| Formula | System | Theory | Remark | C_Q (e²qQ/h) of ¹⁷O [MHz] |
|---|---|---|---|---|
| amorphous InGaZnO4 | O atom (bonded to 4 In; to 3 In without the defect; 3.19 Å from the defect) at interstitial H (charge -1; as a hydroxyl; nearest metals Ga at 2.4 Å, In at 2.5 Å, In at 2.7 Å, In at 2.9 Å and In at 3.1 Å) | LAK on r²SCAN geometries | such values missed their lab check; a learned potential made the glass; metals trap two of the electrons, and in HSE06 such forms are almost never as stable as charge +1; includes a lasting rearrangement of the glass | 3.57 |